DFT results

Compound  System  Theory  Remark  Result
amorphous In-Ga-Zn-O (In:Ga:Zn = 4:2:3)  In atom (bonded to 5 O at 2.05 to 2.25 Å) (the lower in coupling of 2 such), quenched sample no. 6, free of defects  HSE06 on r2SCAN geometries  such values missed their lab check, which had only other elements; a learned potential made the glass  nuclear quadrupole interaction constant C_Q(¹¹⁵In) 147 MHz
W (110), bare  reaction Hf(NMe2)4 → C8H23HfN4* + H* (by C-H scission; Hf(NMe2)4 = tetrakis(dimethylamido)hafnium) at a full inhibitor layer of ethanol (bound by EtOH → C2H5O* + ½ H2; 6.7 per nm²), less one molecule per cell,, 1.48 nm² periodic slab, gas held at 10 Pa  transition-state theory on rev-vdW-DF2//r2SCAN+rVV10  not checked against measurements; its electronic state is in doubt; the reference layer relaxed to a lower form; with estimated vibrations  Arrhenius activation energy of the reaction from the adsorbed state at 250 °C 1.26 eV; decadic logarithm of the rate coefficient in s⁻¹ for reaction out of the adsorbed state at 250 °C -3.6
solid Ti(C16H34N2O2)(OiPr)2 (C16H34N2O2 has SMILES CN(CCN(C)CC([O-])C(C)(C)C)CC([O-])C(C)(C)C)  P-1 molecular crystal with 2 formula units in the primitive unit cell  r2SCAN+rVV10//rev-vdW-DF2  the same calculation in rev-vdW-DF2 missed its lab check on differences between like compounds  vibrationless sublimation energy Δ_subE at 0 K 143.3 kJ mol⁻¹; ΔH_sub(298 K) estimated as ΔE_static − 2RT 138.3 kJ mol⁻¹
adsorbate cyclo[CH2CH2CH2CH2CH2] on a CoAl(110) slab with Al and Co both in the terminating layer  -  rev-vdW-DF2  -  longest intra-adsorbate C-C bond length 1.56 Å
magnesium oxide (MgO)  Ag interstitial (Ag_i)  DD-RSH-CAM  a lower state may be missing; less sure for a partly filled d or f shell; the host's gap may be too wide; this method missed its lab check  charge-state transition level (+/2+) referenced to the VBM 1.99 eV; charge-state transition level (+/2+) under the CBM 6.54 eV; charge-state transition level (0/+) referenced to the VBM 7.10 eV; charge-state transition level (0/+) under the CBM 1.43 eV; charge-state transition level (-/0) referenced to the VBM 7.75 eV; charge-state transition level (-/0) under the CBM 0.77 eV
reaction MoH2Cp2* + H* → MoHCp2* + H2* on Mo(110)  -  harmonic transition-state theory on optB88-vdW//rev-vdW-DF2  the same calculation in rev-vdW-DF2 missed its lab check on barriers; only an estimate, as no saddle converged  log10(k_f/s⁻¹) at 200 °C, per site at unit coverages -1.0; log10(k_f/s⁻¹) at 300 °C, per site at unit coverages 1.9; log10(k_f/s⁻¹) at 400 °C, per site at unit coverages 3.9; log10(k_rev/s⁻¹) at 300 °C, per site at unit coverages -6.7
oxygen vacancy in amorphous InGaZnO4  168-atom supercell, sample 7, E_F at the CBM, referenced to ½O2  HSE06 (relaxed in HSE06)  a learned potential made the glass; not checked against measurements; corrected for the glass's own relaxation  formation energy of the most stable site plus percolation barrier for migration, charge +2 3.42 eV
gas-phase reaction MoO2Br2 + Si(CH3)(OSiH3)3 → MoO(OSi(OSiH3)3)(CH3)Br2  second reactant: a molecular model of a methyl; surface modeled: a low-k organosilicate  transition-state theory with Eckart tunneling on r2SCAN-D4//ωB97X-D3(BJ) (ωB97X-V for some structures)  not checked against measurements; another of the model's groups binds in the highest saddle, which may lie too low  log10 k at 100 °C (high-pressure limit, k in cm³ molecule⁻¹ s⁻¹) -35.6; log10 k at 200 °C (high-pressure limit, k in cm³ molecule⁻¹ s⁻¹) -31.7; log10 k at 300 °C (high-pressure limit, k in cm³ molecule⁻¹ s⁻¹) -29.1; log10 k at 400 °C (high-pressure limit, k in cm³ molecule⁻¹ s⁻¹) -27.3